At the r2SCAN with semicore states level, an In atom (bonded to 5 O at 2.10 to 2.15 Å) in amorphous InZnO_x (In/Zn = 5/1) (quenched, defect-free, sample ID 6) (remark: such values missed their lab check, which had only other elements; a learned potential made the glass) shows a ¹¹⁵In quadrupolar coupling constant C_Q of 245 MHz.
According to r2SCAN on HSE06 geometries, a pair made of an interstitial H atom and a Ti atom occupying a Si lattice site in 4H-SiC (4H polytype, charge 0, spin 1/2, on the quasi-cubic site of Si, about Cs symmetry, nucleus: H with 1 C at 1.12 Å and 1 Ti at 1.78 Å, part of the defect, 1.78 Å from the atom with the most spin) (remark: this charge is never the stable one) has a ¹H isotropic hyperfine coupling constant of 10.9 MHz, an electron–nuclear dipolar coupling A<sub>dip</sub> of ¹H (A∥ = A<sub>iso</sub> + 2A_dip) of 14.6 MHz and a spin-up minus spin-down electron count in the atom's Voronoi cell of 0.055 electrons.
According to r2SCAN+rVV10, the band of the C-H stretch of CH2 bonded to two C (mixed with the symmetric C-H stretch of CH2 bonded to two C; one mode per cell) at the reacting site after the step O-H* + Ir(MeCp)(chd) → O-Ir(chd)* + MeCpH (chd = 1,3-cyclohexadiene) on α-cristobalite SiO2(101) with 4.9 single silanols per nm² (1.6 nm² cell) (remark: such values missed their lab check in r2SCAN+rVV10; the product may have lower forms) has a harmonic normal-mode frequency of 3013 cm-1, an anharmonic frequency (Morse estimate) of 2882 cm-1 and a harmonic frequency with H replaced by D of 2197 cm-1.
At the r2SCAN+rVV10 level, the etch step (*Ge)(*Si)(*SiH)GeF + HF(g) + H2O(g) → (*Ge)(*SiH)GeF2 + *SiH + H2O(g) (HF breaking the Ge-Si back bond, with H2O as the proton's relay) on hydrogen-passivated Si<sub>0.5</sub>Ge<sub>0.5</sub>(100)-2×1 surface with a single H bonded to every dimer atom (at the reacting Ge, whose initial neighbours F, Si, Si and Ge sit at 1.77, 2.40, 2.47 and 2.44 Å, with cleavage of the 2.40 Å bond, lateral cell area 1.22 nm²) (remark: this method missed its lab check on barriers; one random arrangement of the alloy) shows a forward barrier from the adsorbed state of 1.74 eV, a TS energy relative to isolated reactants of 0.66 eV and a backward activation energy E<sub>a</sub>,b (adsorbed products as reference) of 1.29 eV.
At the DFT (r2SCAN) level, a pair made of an In atom occupying a Ga lattice site and an Al atom occupying a Ga lattice site in β-Ga<sub>2</sub>O<sub>3</sub> [C2/m] (charge state 0, at the Ga site coordinated by 6 O at 1.94–2.07 Å) (remark: such values missed their lab check) shows an initial-state O 1s core-level binding energy shift relative to the pristine crystal for an atom 1.3 Å from the defect center of -0.27 eV, an initial-state O 1s core-level binding energy shift relative to the pristine crystal for an atom 1.4 Å from the defect center of -0.12 eV, an initial-state O 1s core-level binding energy shift relative to the pristine crystal for an atom 2.4 Å from the defect center of -0.11 eV, an initial-state O 1s core-level binding energy shift relative to the pristine crystal for an atom 2.5 Å from the defect center of -0.14 eV, an initial-state O 1s BE shift vs. pristine bulk (one atom at 2.6 Å from the defect center, lower-valued of 2 distinct environments there) of -0.14 eV and an initial-state O 1s core-level binding energy shift relative to the pristine crystal for an atom 2.6 Å from the defect center (higher value of 2 inequivalent site types at that distance) of -0.03 eV.
At the DD-PBE0 on HSE06 geometries level, Au on Si's site next to interstitial Li in diamond cubic Si [Fd-3m] (charge +1, spin 3/2, about C3v symmetry, nucleus: Si with 3 Si at 2.34 Å and 1 Au at 2.42 Å, 2.42 Å from the atom with the most spin) (remark: the ground state is unsure; the isotropic part lacks core polarization) shows a ²⁹Si isotropic hf coupling (A<sub>xx</sub> + A<sub>yy</sub> + A<sub>zz</sub>)/3 of -8.28 MHz and an anisotropic ²⁹Si hyperfine constant b (A∥ = a + 2b) of -9.08 MHz.
At the DFT (PBEsol) level, one adsorbed palladium atom at a step with a triangular microfacet (B type) on the (111) surface of silver (remark: the same calculation in r2SCAN+rVV10 missed its lab check on barriers) shows a diffusion barrier for hops on the terrace above the step of 0.058 eV, an activation energy for adatom hopping along the foot of the step of 0.445 eV, a step-edge crossing barrier for a downward hop, referenced to the adatom at the upper edge of 0.707 eV, an E<sub>ES</sub> (hopping), descent saddle relative to terrace saddle of 0.637 eV, an interlayer diffusion barrier by the exchange (push-out) mechanism, from the upper step edge of 0.074 eV and an Ehrlich–Schwoebel barrier for exchange (step-descent saddle energy minus terrace saddle energy) of 0.004 eV.
At the optB86b-vdW on r2SCAN geometries level, a Re atom occupying an Al lattice site in cubic AuAl<sub>2</sub> [Fm-3m] (remark: not checked against measurements; a moment differs between the k-meshes) shows a heat of solution of rhenium (references: bulk Re and bulk Al) of 3.40 eV.
At the TASK level, interstitial H near the interface of SiO2 on GaN(1-100) (3.3 Å into the amorphous SiO2 from interface 1, bonded to 1 O at charge +1, bonded to 1 Si at charge -1) (remark: one site in one model; one charge is only metastable; its depth differs with its charge; the same calculation in HSE06 missed its lab check) shows a +1/0 CTL relative to the GaN VBM of 4.18 eV.
According to PBEsol on r2SCAN+rVV10 geometries, a freestanding (110)-oriented tetragonal Hf<sub>0.5</sub>Zr<sub>0.5</sub>O<sub>2</sub> (P42/nmc) thin film with a thickness of 2 cation layers (indices on the 3.6×3.6×5.2 Å cell, Hf/Zr in alternate planes, in-plane lattice optimized, area normalization to the as-cut cell, no passivation) (remark: not checked against measurements) has a total energy of the corresponding bulk phase relative to the bulk m-phase (P21/c) of 106.6 meV per cation.
At the rev-vdW-DF2 level, CH<sub>2</sub>OH adsorbed on the (321) face of molybdenum with an existing adlayer of 1.8 acac/nm² (1.67 nm² cell, acac: acetylacetonate) (remark: this method missed its lab check on clean surfaces; the layer has a lower arrangement that the search missed) shows a formation energy referenced to gas-phase CH<sub>4</sub>, H<sub>2</sub>O and H<sub>2</sub> of 0.36 eV.
At the HSE06 ΔSCF level, a Si atom (bonded to 3 O at 1.60 to 1.68 Å and 1 Si at 2.34 Å; 3.3 Å from the defect's centre; 1.2 Å into the amorphous SiO2 from the interface) at an O vacancy with added Cl (charge -1; 0.1 Å into the amorphous SiO2 from the interface) in a stack of orthorhombic Hf0.5Zr0.5O2(100) on amorphous SiO2 (remark: atoms' shifts narrowly missed their lab check; one small model of the interface; the alloy is an ordered stand-in; includes a wider rearrangement of the stack; atoms move off their sites; the frozen core made Si's shifts 12% too large in test molecules) shows a Si 2p core-level shift with respect to the mean binding energy in the interior of a-SiO<sub>2</sub> without the defect of -1.12 eV.
At the DFT (PBEsol) level, interstitial B at the Σ5 (310)[001] symmetric tilt grain boundary in fcc Cu (0.20 nm² of GB area per B atom, stretched perpendicular to the GB plane at 0 K, in-plane lattice parameters fixed, bicrystal of 40 sites, 3.6 Å minimum width, GBs 12 Å apart, strain measured from the undoped bicrystal length, tension taken as positive) (remark: not fully relaxed) shows a σ<sub>n</sub> at ε = 20.25% of 13.6 GPa and a σ<sub>n</sub> at ε = 21% of 13.9 GPa.
At the LAK on r2SCAN geometries level, an O atom (bonded to 1 In and 2 Ga at 1.80 to 2.09 Å) in amorphous indium gallium zinc oxide with an atomic ratio of In:Ga:Zn = 2:1:3 (quenched, defect-free, sample ID 6) (remark: such values missed their lab check; a learned potential made the glass) shows a ¹⁷O quadrupole coupling constant (C_Q) of 4.70 MHz.
At the HISS level, a pair made of an O vacancy and an In atom occupying a Zn lattice site in wurtzite ZnO (net magnetization 1 μB (q = +2), 0 μB (q = +1)) (remark: one charge is never the lowest (negative U); the pair isn't bound at some charges; such values missed their lab check) shows an emission FWHM at 0 K for electron capture in charge state +2 of 0.39 eV.
At the DD-PBE0 on HSE06 geometries level, a pair made of substitutional Si and substitutional S in diamond (C) (charge -1, spin 1/2, about Cs symmetry, nucleus: C with 4 C at 1.53 to 1.59 Å, 4.55 Å from the atom with the most spin) shows an isotropic ¹³C hyperfine coupling constant of 55.7 MHz, a dipolar ¹³C hyperfine coupling constant T (A∥ = a<sub>iso</sub> + 2T) of -0.31 MHz and a spin-up minus spin-down electron count in the atom's Voronoi cell of 0.017 electrons.
According to DFT (r2SCAN), an H atom (of a hydroxyl; nearest O at 1.005 and 1.56 Å; its O has Ga at 1.91 Å (which has 4 O), Zn at 1.98 Å (4 O), Zn at 2.24 Å (5 O)) at an O vacancy holding two H (charge +2; as one H on metal and a hydroxyl; the missing O was bonded to 3 Ga; nearest metals Ga at 1.8 Å, Ga at 1.8 Å, Ga at 2.5 Å, Ga at 3.3 Å and Ga at 3.4 Å) in amorphous Ga-Zn oxide (Ga:Zn = 5:1) (remark: such values missed their lab check, which had only other elements; a learned potential made the glass) has a quadrupolar coupling C_Q(²H) of 0.176 MHz and a quadrupolar asymmetry parameter η<sub>Q</sub> of 0.03.
At the optB88-vdW//rev-vdW-DF2 level, the reaction Al(CH<sub>3</sub>)<sub>2</sub>Cl* → Al(CH<sub>3</sub>)<sub>2</sub>* + Cl* on Al-terminated Al<sub>3</sub>Ti(110) precovered with 8.6 CH<sub>3</sub> per nm² (simulation cell of 1.4 nm² in the surface plane) (remark: the same calculation in rev-vdW-DF2 missed its lab check on clean surfaces' barriers; the layer has a lower arrangement that the search missed; the saddle has no imaginary mode on a rigid slab; the surface itself rearranges; the layer rearranges into a lower form than its reference; the layer is metastable; a reactant or product has no intact minimum) shows an apparent activation barrier, referenced to the gas-phase reactant of 2.75 eV.
At the r2SCAN ΔSCF level, an O atom (neighbours Ga at 1.86 Å (which has 5 O), Ga at 1.90 Å (4 O), Zn at 2.04 Å (4 O), Zn at 2.17 Å (4 O)) in amorphous GaZnO_x (Ga/Zn = 1/5) (quenched, defect-free, sample ID 6) (remark: not checked against measurements; a learned potential made the glass) shows an O 1s chemical shift in binding energy, referenced to the average of all O sites in the defect-free film of 0.91 eV.
At the r2SCAN ΔSCF on HSE06 geometries level, an O atom (bonded to 2 Ge at 1.74 to 1.78 Å with an angle of 140°; 3.7 Å from the defect's centre; 1.8 Å into the amorphous GeO2 from the interface) at a Ge dangling bond (backed by three Ge) (charge 0; spin moment 1 μB; 0.8 Å into the Ge from the interface) in a stack of Ge(001)–GeO<sub>2</sub> interface (remark: atoms' shifts narrowly missed their lab check; one small model of the interface; the mean of any spin-split line) shows an O 1s core-level shift with respect to the mean binding energy in the interior of a-GeO<sub>2</sub> without the defect of -0.66 eV.
At the r2SCAN with semicore states level, an O atom (bonded to 2 In and 2 Zn at 1.97 to 2.31 Å) in amorphous InZnO_x (In/Zn = 1/1) (quenched, defect-free, sample ID 5) (remark: such values missed their lab check; a learned potential made the glass; the sign means little, as η is near 1) shows a ¹⁷O quadrupole coupling constant (C_Q) of 2.51 MHz.
According to r2SCAN+rVV10, a Cl atom (in Cl4W; bonded to W, and to 2 Co of the surface; Cl-W 2.43 Å, Cl-surface Co 2.49 to 2.55 Å) of reacted WCl6 (split into Cl4W (on Co) and 2 × Cl (on Co)) on bare Co(0001) (coverage 1.19 per nm²) (remark: other products may be lower) has a height above the topmost non-hydrogen atom of the adsorbate-free surface of 2.2 angstrom.
At the DFT (PBEsol) level, the band of the C-H stretch of CH bonded to two C and Pt (the lower in wavenumber of 2 such; one mode per cell) at the reacting site after the step Pt(MeCp)Me3 → Pt(MeCp)Me2* + Me* on Ru(0001), with a quarter layer of O in hcp hollows (2×2) (lateral cell size 1.0 nm²) (remark: such values missed their lab check in r2SCAN+rVV10; the product may have lower forms) shows a harmonic normal-mode frequency of 2744 cm-1.
At the r2SCAN on r2SCAN+rVV10 geometries level, one triplet O2 molecule in amorphous Al2O3 (at one cell's bottleneck, centred 1.63 Å from the nearest atom of the undisturbed glass, closest contact O to Al 1.92 Å) (remark: not checked against measurements; a learned potential made the glass; bonds of the glass change; the search can miss sites where the gas takes an electron or reacts; for the intact gas, which may also react with the glass; the gas reacts beyond the saddle; the gas is partly an ion, which semilocal DFT favours; some of the gas's spin passes to the glass; a lower path may be missing) shows an E<sub>TS</sub> − E<sub>gas</sub> for permeation (TS: highest point of the easiest path through the glass, gas: free-gas reference state) of 5.05 eV and a percolation barrier for diffusion through the glass, measured from the deepest site of 4.21 eV.
According to DFT (r2SCAN), an O atom (neighbours Zn at 1.90 Å (which has 4 O), Zn at 1.91 Å (5 O), In at 2.01 Å (4 O); 1.8 Å from the defect) at an O vacancy with one H 4.0 Å away (charge -1; as H on metal; the missing O was bonded to 2 In and 2 Zn; the metals nearest to the vacant site are Ga at 1.6 Å, In at 1.6 Å, Zn at 2.1 Å, Ga at 3.2 Å and Zn at 3.4 Å) in amorphous In-Ga-Zn oxide (In:Ga:Zn = 3:1:1) (remark: such values missed their lab check; a learned potential made the glass; it may ionize in a larger cell; metals trap two of the electrons, and in HSE06 such forms are almost never as stable as charge +1) has a ¹⁷O quadrupole coupling constant (C_Q) of 5.26 MHz and a quadrupolar asymmetry parameter η<sub>Q</sub> of 0.15.
At the r2SCAN+rVV10 level, a Pbcn-phase Hf<sub>0.5</sub>Zr<sub>0.5</sub>O<sub>2</sub> supercell with substitutional doping of 3.12 Al per 100 cations and 1.56 H per 100 anions (no applied stress, one SQS realization with cell contents Zr<sub>16</sub>Hf<sub>15</sub>AlO<sub>63</sub>H) shows a mean Bader charge on Al atoms of 2.58 e, a mean Bader charge on Hf atoms of 2.73 e, a mean Bader charge on Zr atoms of 2.70 e, a mean Bader charge on O atoms of -1.37 e and a mean Bader charge on H atoms of -0.66 e.
At the ωB97X-D3(BJ) level, gaseous BCl2(NiPr2)⁻ (doublet, anion of: dichloro(diisopropylamino)borane) (remark: the ion is at best metastable) shows a q<sub>Hirshfeld</sub>(B) of -0.04 e, a minimum Hirshfeld charge on a single Cl atom of -0.30 e, a highest q<sub>Hirshfeld</sub> among the Cl atoms of -0.29 e, a Hirshfeld charge on the diisopropylamido ligand of -0.37 e, a Hirshfeld N<sub>α</sub> − N<sub>β</sub> for the B atom of 0.62 and a lowest Hirshfeld spin population on a single Cl atom of 0.10.
According to HSE06 ΔSCF on r2SCAN+rVV10 geometries, a Br atom (in Br3Ti; bonded to Ti; accepting an H bond from O) of the adsorbed product of the step O-H* + TiBr4 → O-TiBr3* + HBr on TiO<sub>2</sub>(001) (anatase, hydroxylated, terminal OH at 4.7 nm⁻²) (surface coverage 0.78 nm⁻²) (remark: its lab check passed, but had no case like this; the real surface's full reconstruction is left out; the product may have lower forms) has a BE(Br 3d5/2) relative to E<sub>vac</sub> of the surface prior to adsorption (single-line experimental calibration) of 74.66 eV.
According to ωB97X-D3(BJ), gaseous Pt(NH2)(acac)⁻ (doublet, anion of: (acetylacetonato)(amido)platinum) has a R_Pt–N of 1.966 angstrom, a shortest center-to-ligand Pt-O distance of 2.122 angstrom, a longest center-to-ligand Pt–O distance of 2.372 angstrom, a narrowest N–Pt–O angle of 115 °, a maximum N-Pt-O angle of 164 ° and an O–Pt–O valence angle of 81 °.
According to DFT (r2SCAN), an In atom (bonded to 5 O; 3.56 Å from the defect) at interstitial H (charge +1; as a hydroxyl; nearest metals In at 2.4 Å, In at 2.6 Å, In at 2.6 Å, In at 2.8 Å and In at 2.9 Å) in amorphous InGaO_x (In/Ga = 3/1) (remark: such values missed their lab check, which had only other elements; a learned potential made the glass) has a ¹¹⁵In quadrupolar coupling constant C_Q of -256 MHz and a quadrupolar asymmetry parameter η<sub>Q</sub> of 0.53.
At the RPBE//rev-vdW-DF2 level, the splitting of an adsorbed O<sub>2</sub> molecule into 2 O adatoms on Rh(100) (remark: it probably has a faster way to split; the saddle is mainly another motion than the bond's breaking) shows a forward barrier E<sub>a</sub>,fwd, referenced to the adsorbed reactant of 0.08 eV and an apparent activation barrier, referenced to the gas-phase reactant of -1.20 eV.
At the hybrid DFT (HSE06) level, a pair made of a F atom occupying an O lattice site and a Ca atom occupying an Y lattice site in cubic Y<sub>2</sub>O<sub>3</sub> [Ia-3] (energetically preferred configuration in each charge state) (remark: not checked against measurements) shows a defect relaxation volume in charge state -1 at E<sub>F</sub> = E<sub>VBM</sub> of 5.4 Å³ and a relaxation volume in charge state -1 with the Fermi level at the conduction band minimum of 0.8 Å³.